formula & symmetry & case & theory & remark & result \\
\hline
intermetallic VMo$_3$ (010) surface & Immm, orthorhombic & film thickness 8.7 Å & HSE12s & - & E$_{vac}$ − E$_F$ 4.7 eV \\
Y2RhSi2 & C2/m & (010) surface, 8.3 Å film & DFT-PBEsol & - & surface energy γ 1.8 J/m2 \\
intermetallic SrAu$_2$Sn$_2$ (100) surface & P2$_1$/m, monoclinic & film thickness 9.5 Å & rev-vdW-DF2 & - & E$_{vac}$ − E$_F$ 4.1 eV \\
intermetallic Ta$_{10}$W (100) surface & C2/m, monoclinic & film thickness 11.7 Å & DFT-r2SCAN & - & mean distance to the closest neighbouring atom 2.721 Å; distance between the top and bottom atomic planes of the slab 10.84 Å; minimum nearest-neighbour distance 2.607 Å \\
Ge2 Ni3 Pd3 Si1 (10$\bar{1}$0) surface & P$\bar{6}$2m, hexagonal & film thickness 16.1 Å & r²SCAN+rVV10 & - & E$_{vac}$ − E$_F$ 4.7 eV \\
YPd3Ga4 & P4/mmm & Ag substituting for Pd (8-fold site), 8.33% Ag & mBEEF & - & average DOS within approximately ±0.4 eV of the Fermi level 0.447 states/eV per atom \\
intermetallic TaFe$_4$Au & F$\bar{4}$3m, cubic & neutral V$_{Ta}$, 24-atom supercell & DFT-PBEsol & - & average DOS within approximately ±0.4 eV of the Fermi level 0.865 states/eV per atom; spin polarization P close to the Fermi level -17.13 %; total spin moment m$_s$ of the cell 28.57 μ_B; largest atomic spin magnetic moment 1.922 μ_B \\
InGeTe3 & - & P substituting for Te in a sheet, 16.7% P & DFT-HSE06 & - & calculated largest spacing between adjacent energy levels near the Fermi level 1.106 eV; calculated E$_{gap}$ (HOMO-LUMO) 0.000 eV \\
LiNbO3-type zinc metatitanate & - & In$_{Zn}$, 1 out of 8 & DFT-r2SCAN & - & total spin moment m$_s$ of the cell 1 μ_B; largest atomic spin magnetic moment 0.126 μ_B \\
iridium aluminum boride Ir$_6$Al$_2$B & Fm$\bar{3}$m, cubic & - & DFT-PBEsol & without LO-TO splitting & highest Γ-point phonon frequency 758 cm-1 \\
ordered Cs$_{0.5}$K$_{0.5}$InPb & P4mm, tetragonal & Sr$_{K}$, 1 out of 4 & DFT-r2SCAN & doubtful & ΔE$_{sub}$ -0.5 eV \\
Ba2 Ge2 O1 Y2 & I4/mmm, tetragonal & P$_{O}$, 1 out of 5 & DFT-PBEsol & - & ΔE$_{sub}$ 4.6 eV \\
ScGa3Al2N6 & P2 & - & DFT-r2SCAN & - & calculated energy band gap 3.3 eV \\
zirconium oxide Zr$_3$O$_2$ & R$\bar{3}$c, rhombohedral & (10$\bar{1}$1) face, film thickness 9.2 Å & DFT-PBEsol & - & average DOS within approximately ±0.2 eV of the Fermi level 0.589 states/eV per atom \\
ordered AgTe$_{0.5}$SSe$_{0.5}$ (010) surface & Cmc2$_1$, orthorhombic & film thickness 4.2 Å & DFT (LDA) & doubtful: it includes the strain energy of another functional's geometry & surface energy γ 0.2 J/m2 \\
intermetallic Zn$_2$GaMg & P$\bar{1}$, triclinic & - & DFT (LDA) & - & calculated energy band gap 0.0 eV \\